Computed values

wurtzite GaN with Ca on 8.33% of the cation sites and Hf on 8.33% of the cation sites, (0001) film at -2% biaxial strain, one quasi-random Ga40Ca4Hf4N48 cell, uniform polarization reversal through the layered hexagonal structure | HSE06 on r²SCAN+rVV10 geometries | calculated energy band gap (at the transition state) 2.8 eV
beta-Si₃N₄ (No. 176), complex of substitutional C on the Si site and a N monovacancy, N site with Si coordination number 3 and average bond distance 1.73 Å, supercell moment 0 μB for charge +1, 1 μB for charge 0 | r²SCAN + one-dimensional multiphonon theory with HSE06 coupling (remark: such values missed their lab check badly, and real capture can be far faster) | direct multiphonon-emission cross section for valence-band hole capture at 300 K, q = 0 3.7e-18 cm²
cassiterite (SnO₂), substitutional Re on the Sn site, energetically preferred configuration in each charge state | r2SCAN meta-GGA (remark: the supercell may bias an open shell's anisotropy; not checked against measurements) | minimum eigenvalue of the elastic dipole tensor P(q = +2), electron chemical potential at the VBM (positive for a defect that expands the host) -9.5 eV | median eigenvalue of Pij for q = +2 and EF = Ev (positive = lattice expansion) -3.9 eV | P_max(q = +2, EF = E_VBM), largest eigenvalue of the elastic dipole tensor (positive = expansion) -3.5 eV
vacant O site in amorphous In–Ta oxide (In:Ta = 5:1), Fermi level at the conduction band edge, relative to ½O₂ | HSE06 hybrid DFT (remark: a learned potential made the glass; not checked against measurements; single trapped electrons weren't searched, and may be lower in hybrids; some of its traps are shallow in r2SCAN, and may ionise in a larger cell; at some sites another trap is over 1 eV lower) | std. dev. of formation energy over sites, q = 0 0.63 eV
Si(100)-(2×1), with one NH2 and one H on each dimer, and every NH2 on the same side of the row, O atom (in C5H2F6O2; bonded to C, and to Si of the surface; accepting an H bond from O) of reacted hexafluoroacetylacetone (enol) (inserted into a surface Si-Si bond), coverage 0.85 per nm² | HSE06 ΔSCF on r²SCAN+rVV10 geometries (remark: its lab check passed, but had no case like this; other products may be lower) | binding energy Eb of the oxygen 1s level with respect to the vacuum level of the surface without adsorbates (calibrated to one measured line) 536.38 eV
wurtzite AlN (P63mc), S on N's site next to a vacancy of N, charge +1, spin 1/2, about C1 symmetry, nucleus: N with 4 Al at 1.87 to 1.89 Å, 3.27 Å from the atom with the most spin, mean of 2 alike | DD-PBE0 on HSE06 geometries | ¹⁴N Fermi contact hyperfine constant 15.5 MHz | ¹⁴N anisotropic hyperfine constant b (A∥ = a + 2b) 2.14 MHz | ¹⁴N nuclear quadrupole coupling constant -0.17 MHz | net spin within the atom's Voronoi cell 0.045 electrons
amorphous 1:1:2 indium-gallium-zinc oxide, O atom (bonded to 1 In, 1 Ga and 1 Zn; 3.53 Å from the defect) at an O vacancy (charge +2; the missing O was bonded to 4 In; nearest metals In at 2.3 Å, In at 2.4 Å, In at 2.4 Å, Zn at 2.8 Å and In at 3.3 Å) | HSE06 on r²SCAN geometries (remark: such values missed their lab check; a learned potential made the glass; includes a lasting rearrangement of the glass) | ¹⁷O quadrupole coupling C_Q (eQV_zz/h) 4.62 MHz
hydroxylated wurtzite ZnO(10-10), with 3.0 terminal OH, 3.0 bridging OH and 3.0 H2O per nm², surface O atom (bonded to H and Zn, and to Al of the adsorbate; donating an H bond to O; level with the adsorbate-free surface's top heavy atom) beside the adsorbed product of the step O-H* + AlMe2(OiPr) → O-AlMe(OiPr)* + CH4, coverage 0.75 per nm² | r²SCAN ΔSCF on r²SCAN+rVV10 geometries (remark: its lab check passed, but had no case like this; the product may have lower forms) | binding energy Eb of the oxygen 1s level with respect to the vacuum level of the surface without adsorbates (calibrated to one measured line) 536.25 eV | O 1s core-level shift with respect to the substrate line 1.30 eV | O 1s XPS shift due to initial-state effects, measured from the substrate's own peak -0.01 eV | O 1s XPS shift due to final-state effects, measured from the substrate's own peak 1.31 eV